Simulation summary

crystal  space group  method  Vzz at the Ba nucleus [×10²¹ V/m²]  (Vxx − Vyy)/Vzz at the Ba site  Ba quadrupolar coupling constant CQ (absolute value) [MHz]  highest NQR transition frequency for Ba [MHz]  Vzz at the Zr nucleus [×10²¹ V/m²]  (Vxx − Vyy)/Vzz at the Zr site
ZrBa2SeS3  Immm  r²SCAN+rVV10  -6.27  0.04  35.8  17.9  3.66  0.23